With scalar-relativistic Hartree-Fock, we obtain for an isolated neutral Xe–Cs atom pair (ΔE = E_pair − ΣE_atom, lowest electronic state identified) (remark: not checked against measurements) a two-body interaction energy at 0.8 Å separation of 844.9 eV, a two-body interaction energy at 0.9 Å separation of 554.5 eV, a two-body interaction energy at 1 Å separation of 372.0 eV, a two-body interaction energy at 1.1 Å separation of 258.6 eV, a two-body interaction energy at 1.2 Å separation of 185.2 eV and a two-body interaction energy at 1.3 Å separation of 135.3 eV.
Calculations on In-doped anatase TiO₂ with 4 In substituting for Ti and 2 oxygen vacancies per 8 formula units (most stable ordering identified (C2/m), optimized at zero stress, undistorted anatase axes labeled so that a ≤ b, single-domain state at 0 K and fixed strain) with r²SCAN+rVV10 with PBEsol's Born charges and ε∞ (remark: this method missed its lab check; the anatase cell is partly reconstructed) yield a smallest principal value of the zero-frequency dielectric tensor of 10.9, a second-largest eigenvalue of the total (electronic + ionic) dielectric tensor of 11.5 and a largest principal static dielectric constant of 18.6.
Calculations on CH₄ adsorbed on H-terminated Si(111), with one H on each top Si atom (non-dissociative adsorption, θ = 0.87 nm⁻²) with r²SCAN+rVV10 yield a net Bader charge of the adsorbate of -0.01 e and a VL shift upon adsorption of -0.02 eV.
Calculations on a shorted capacitor of wurtzite AlN (0001) between Nb(110) electrodes (8 cation planes thick, bcc Nb strained to fit the film, abrupt single-domain model, planes counted from the interface that the polarization points away from) with r²SCAN+rVV10 (remark: not checked against measurements) yield a local cation–anion polar displacement normal to the interface at cation plane 7 of 0.60 angstrom and a local cation–anion polar displacement normal to the interface at cation plane 8 of 0.63 angstrom.
Calculations on SiF₃N(CH₃)₂* → SiF₂N(CH₃)₂* + F* on the Mo/Si-terminated (110) surface of tetragonal MoSi₂ with harmonic transition-state theory on r²SCAN+rVV10//rev-vdW-DF2 (remark: the same calculation in rev-vdW-DF2 missed its lab check on barriers; DFT didn't follow the whole path) yield a log10 k_fwd (s⁻¹) at 200 °C of 7.5, a log10 k_fwd (s⁻¹) at 300 °C of 8.3, a log10 k_fwd (s⁻¹) at 400 °C of 8.9, a base-10 logarithm of the per-site reverse rate constant in s⁻¹ at 300 °C and unit coverages of 4.9 and a log10 of the reactive sticking probability at 300 °C of -3.0.
With harmonic transition-state theory on optB88-vdW//rev-vdW-DF2, we obtain for the reaction CH2CH* → CH2* + CH* on Si-terminated TiSi(210) (axes b < c < a) (remark: the same calculation in rev-vdW-DF2 missed its lab check on barriers) a log10 k_fwd (s⁻¹) at 200 °C of -2.3, a log10 k_fwd (s⁻¹) at 300 °C of 0.4, a log10 k_fwd (s⁻¹) at 400 °C of 2.3 and a base-10 logarithm of the per-site reverse rate constant in s⁻¹ at 300 °C and unit coverages of 0.8.
Calculations on an In atom (neighbours O at 2.08, 2.22, 2.29, 2.38 and 2.39 Å; H at 1.79 Å; nearest metal Ga at 3.02 Å; 1.79 Å from the defect) at interstitial H (charge -1; as H on metal; nearest metals In at 1.8 Å, Ga at 2.1 Å, Ga at 2.6 Å, Ga at 2.8 Å and Ga at 2.8 Å) in amorphous InGaZnO4 (cooled at 3 K/ps) with HSE06 ΔSCF on r²SCAN geometries (remark: not checked against measurements; a learned potential made the glass; usually not the lowest form at this charge; includes a lasting rearrangement of the glass; without the cell's charged background, about 0.2 eV higher per unit of positive charge) yield an E_B(In 3d) − ⟨E_B(In 3d, defect-free film)⟩ of 0.04 eV.
Calculations on gas-phase dissociative attachment (e + SnH₂(OH₂) → H₂O + SnH₂⁻) with CCSD(T)//ωB97X-D3(BJ) (remark: not checked against measurements) yield a 0 K thermochemical threshold energy of -0.72 eV.
With optB88-vdW//rev-vdW-DF2, we obtain for the surface reaction SiFN(CH₃)₂_ads → N(CH₃)₂_ads + SiF_ads at the Co/Si-terminated (100) surface of CoSi (remark: not checked against measurements) a ΔE of reaction with adsorbates at infinite separation of 0.34 eV.
Calculations on OCHC(O)O* + O* -> OC(O)CO* + OH* on Cu (111) with harmonic transition-state theory on RPBE//rev-vdW-DF2 yield a log10 k_fwd (s⁻¹ per site, unit coverages) at 200 °C of 5.2, a log10 k_fwd (s⁻¹ per site, unit coverages) at 300 °C of 6.5, a log10 k_fwd (s⁻¹ per site, unit coverages) at 400 °C of 7.5 and a base-10 logarithm of the per-site reverse rate constant in s⁻¹ at 300 °C and unit coverages of 9.7.
With PBEsol ΔSCF on r²SCAN+rVV10 geometries, we obtain for a surface Mo atom (bonded to 2 H, O and 10 Mo, and to B of the adsorbate; 1.1 Å below the adsorbate-free surface's top heavy atom) beside reacted B2H6 (split into B2H5 (on Mo and O) and H (on Mo)) on Mo(110) slab with a p(2×1) array of O adatoms in threefold-coordinated hollows (½ monolayer) (adsorbate coverage of 0.89 per nm²) (remark: its lab check passed, but had no case like this; other products may be lower) an E_B(Mo 3d5/2) (E_F = 0, calibrated to one experimental line) of 227.98 eV and a ΔBE(Mo 3d5/2) vs. the substrate peak of 0.08 eV.
Calculations on the reaction O-H* + Hf(NEtMe)4 → O-Hf(NEtMe)3* + HNEtMe (Hf(NEtMe)4 = tetrakis(ethylmethylamido)hafnium) at a full inhibitor layer of (dimethylamino)trimethylsilane (bound by SiMe3(NMe2) + H* → SiC3H9* + C2H7N; 2.8 per nm²), less one molecule per cell, on amorphous SiO2 with 4.1 OH per nm² (1.45 nm² cell, gas at 10 Pa) with transition-state theory on r²SCAN+rVV10 (remark: not checked against measurements; one patch of a glass that a learned potential made; the slab has a lower form; with estimated vibrations) yield an Arrhenius activation energy for product desorption into the gas phase at 250 °C of 0.61 eV, a log10(A_des / s⁻¹) for the gaseous product at 250 °C of 18.1 and a log10 of the rate coefficient for desorption of the gaseous product in s⁻¹ at 250 °C of 12.2.
With LAK on r²SCAN geometries, we obtain for a Zn atom (bonded to 4 O; 3.83 Å from the defect) at an O vacancy holding one H (charge +1; as H on metal; the missing O was bonded to 3 In and 1 Zn; nearest metals Zn at 1.8 Å, In at 2.1 Å, In at 2.5 Å, In at 2.6 Å and Zn at 3.6 Å) in amorphous multicomponent oxide with In, Ga and Zn cations in a mole ratio of 3:1:2 (remark: such values missed their lab check; a learned potential made the glass) a C_Q (e²qQ/h) of ⁶⁷Zn of 14.0 MHz.
Calculations on the [Pb(NH₃)₄(H₂O)]²⁺ complex in water (roughly square pyramidal, singlet) with ωB97M-V/SMD//B3LYP-D4 with no outer waters yield a net atomic charge of lead from intrinsic atomic orbitals of 1.18 e, a mean charge on an ammine (NH3) ligand from intrinsic atomic orbital analysis of 0.19 e, a total IAO partial charge of the H₂O ligand of 0.07 e and a most positive IAO partial charge among the hydrogen atoms of 0.417 e.
Calculations on phenol adsorbed on amorphous Al₂O₃ with 7.2×10¹⁴ OH/cm² (in-plane cell area 1.11 nm²) with transition-state theory on optB88-vdW//r²SCAN+rVV10 (remark: not checked against measurements; includes a surface proton's move; one patch of a glass that a learned potential made; the slab has a lower form) yield an activation energy for molecular desorption from the Arrhenius equation at 250 °C of 1.29 eV, a base-10 logarithm of the rate constant for desorption of the intact molecule in s⁻¹ at 150 °C of 2.8, a base-10 logarithm of the rate constant for desorption of the intact molecule in s⁻¹ at 250 °C of 5.7, a base-10 logarithm of the rate constant for desorption of the intact molecule in s⁻¹ at 350 °C of 7.7 and a base-10 logarithm of the rate constant for desorption of the intact molecule in s⁻¹ at 450 °C of 9.1.
Calculations on interstitial F in a heterostructure of monoclinic HfO₂(001) between Ti₃AlC(001) electrodes (m-HfO₂, interface 1, distance to outer electrode plane 7.6 Å, defect density 7.5×10¹³/cm²) with r2SCAN (remark: one site in one model; the defect moves or rebonds away from this site) yield a Bader electrons gained by the electrode from the defect of -0.29, a Bader partial charge of F of -0.80 e and a closest-neighbor bond length of the F atom, to Hf of 2.13 angstrom.
With PBE0-D3(BJ)//ωB97X-D3(BJ), we obtain for the product-complex minimum on the gas-phase potential energy surface for the protolysis RhCl₃ + HI → RhCl₂I + HCl (singlet state) (remark: not checked against measurements; a ground state's spin is unsure) an enthalpy at 298 K with respect to the infinitely separated reactants of -104.2 kJ mol⁻¹.
Calculations on the gas-phase reaction SiH2(CH3)2 → SiH(CH3)2 + H with ωB97M-V//PBE0-D3(BJ) (remark: not checked against measurements) yield a 298 K enthalpy of reaction of 395.3 kJ mol⁻¹.
With r²SCAN+rVV10, we obtain for tetragonal (P42/nmc) ZrO2 (clamped to the polar phase's (111) plane at +2% biaxial strain, in its own lowest orientation) a CN_eff(Zr) of 6.3, a mean bond length of zirconium atoms of 2.149 angstrom, a CN_eff(O) of 3.2 and a mean bond length of oxygen atoms of 2.148 angstrom.
With rev-vdW-DF2, we obtain for V₂B₃ (space group Cmcm) a minimum B-B distance of 1.720 angstrom, a d_min(B-V) of 2.206 angstrom and a minimum V-V distance of 2.685 angstrom.
With r²SCAN+rVV10, we obtain for Y in place of Hf paired with a vacancy of O at the 180° domain wall on (100) in polar orthorhombic (Pca21) HfO2 (with the tetragonal pattern kept and the polar layers in register, charge +1, defect at (0, 0, 0) and (0.25, -0.25, -0.25) of the non-polar parent's cell, 3-fold O site, one defect per 51 Å² of wall, wall moving with oxygen staying in its cation tetrahedron) (remark: not checked against measurements; depends on the cell's width) a domain-wall motion barrier without the defect, for the same wall area of 0.308 eV.
Calculations on the gas-phase dissociative ionization e⁻ + TaCl4(NHtBu) → TaCl4 + NHtBu⁺ (rearranged) + 2 e⁻ with ωB97M-V//ωB97X-D3(BJ) (remark: not checked against measurements) yield a 0 K thermochemical threshold energy of 8.30 eV.
With r²SCAN on r²SCAN+rVV10 geometries, we obtain for a Ta atom (in C6H20N4Ta; bonded to 4 N, and to N of the surface) of the adsorbed product of the step N-Ta(NMe2)4* + NH3 → N-Ta(NH2)(NMe2)3* + HNMe2 (earlier: Ta(NMe2)5 binds at N-H and loses NMe2 as HNMe2) on β-Si₃N₄(0001) (6.0 NH₂/nm², 6.0 NH/nm²) (adsorbate coverage of 0.67 per nm²) (remark: the product may have lower forms) a ground-state Bader charge of Ta of 2.58 e, a QTAIM charge of Ta in the presence of the core hole, including the hole's charge of 2.30 e and a screening electrons gained by the adsorbate with the core hole (Bader count, which overstates charge transfer) of 0.31.
Calculations on Ru(tmm)(CO)3 adsorbed on Ru(0001) precovered with 1.9 tmm per nm² (1.59 nm² cell, tmm: trimethylenemethane) with optB88-vdW//rev-vdW-DF2 (remark: the same calculation in rev-vdW-DF2 missed its lab check on clean surfaces; an adsorbed state may be short-lived) yield a coverage-induced change in adsorption energy from the clean surface (positive if weaker) of 0.19 eV.
With rev-vdW-DF2, we obtain for Pt in place of one Si atom 2.6 Å below the Si-terminated MnP-type RhSi(011) surface (axes b < a < c) (remark: this method missed its lab check on pure metals) an E_f(Pt_Si) with respect to solid Pt and Si of 2.91 eV and an energy of segregation from the corresponding site 4.2 Å deep to this site (negative if favorable) of -0.11 eV.
With r²SCAN+rVV10, we obtain for a 5-layer stack of WS2 in AbA CaC BcB CbC BcB stacking (sites lettered from the bottom, anions in capitals) (remark: not checked against measurements) a CBM energy at 0.53 of the distance from Γ to K, referenced to the top-surface vacuum level of -4.074 eV, a projected weight of the lowest-energy conduction band state on layer 1 from the bottom of 2 %, a projected weight of the lowest-energy conduction band state on layer 2 from the bottom of 11 %, a projected weight of the lowest-energy conduction band state on layer 3 from the bottom of 34 %, a projected weight of the lowest-energy conduction band state on layer 4 from the bottom of 38 % and a projected weight of the lowest-energy conduction band state on layer 5 from the bottom of 15 %.
Calculations on an O atom (neighbours Ga at 1.83 Å (which has 4 O), Ga at 1.83 Å (4 O), In at 2.14 Å (6 O)) in amorphous In-Ga-Zn oxide (In:Ga:Zn = 2:1:2) (defect-free, quenched sample 3, 1 eV broadening, energy scale calibrated to ZnO's measured peak) with LAK with a full core hole on r²SCAN geometries (remark: such values missed their lab check; a learned potential made the glass) yield an O K-edge absorption onset at a cross section of 0.25 Mb of 532.84 eV, a normalized first moment of the O K-edge XAS spectrum over 528–548 eV of 538.88 eV, an energy of the 1st of 2 peaks in the oxygen K-edge X-ray absorption spectrum of 535.0 eV and an O K-edge NEXAFS peak energy (2nd peak out of 2) of 537.8 eV.
With LC-ωPBE-D3(BJ)/SMD//B3LYP-D4, we obtain for the aqueous cleavage of the Zr-O bond of Zr(OH)2F-OZr(OH)3 (a cluster model of ZrO2) by HCl (3 further explicit waters, etchant at 1 mol/L, its parts already together, a path on which the metal first binds the new group) (remark: this method missed its lab check; the metal has fewer neighbors than in many solids, so may react far more easily than its film; the metal may hold too few waters; ωB97M-V's barriers on metals are below measured ones; forms with a further bridge, which can be much lower, were left out) a Δ‡G at 25 °C (greatest increase from the reactants or any preceding local minimum) of 52.8 kJ mol⁻¹ and a log10 k (Eyring, per bond, k in s⁻¹, 25 °C, 1 M preassociated etchant) of 3.5.
Calculations on an O vacancy near the interface of amorphous HfO2 on amorphous SiO2 (2.0 Å into the amorphous HfO2 from interface 1, total charge +1, reaction: H in the O vacancy → the vacancy + H on a nearby anion) with HISS + transition-state theory with a kT/h prefactor (remark: one path at one site in one model; the products have a lower arrangement; not checked against measurements) yield a zero-point-corrected log10 of the reverse reaction rate in s⁻¹ at 125 °C of 8.3 and a zero-point-corrected log10 of the reverse reaction rate in s⁻¹ at 400 °C of 10.4.
With ωB97M-V/SMD//B3LYP-D4, we obtain for the reaction of CH₃C(O)OOH with Si(OH)(CH₃)(SiH₃)₂ in water to give CH₃COOH and Si(OH)(CH₃)(SiH₃)(OSiH₃) (in pure water, 1 M undissociated molecules, continuum solvation only) (remark: checked against only a few measurements) a reaction free energy at 25 °C of -538.2 kJ mol⁻¹ and a change in electronic energy on reaction of -545.9 kJ mol⁻¹.
With HISS, we obtain for a Br_O center in m-HfO₂ (3-coordinate O site, mean O–Hf bond length 2.08 Å, spin-only moments 1 μB (charge +4) and 0 μB (charge +3)) (remark: it has rearranged away from the named sites; one charge is never the lowest (negative U); such values missed their lab check) a vertical photoluminescence energy for electron capture at charge +4 of 4.69 eV.
With B2GP-PLYP-D3(BJ)//ωB97X-D3(BJ), we obtain for the gas-phase dissociative electron attachment e⁻ + GaOI → GaI⁻ + O (remark: not checked against measurements) a 0 K thermochemical threshold energy of 2.86 eV.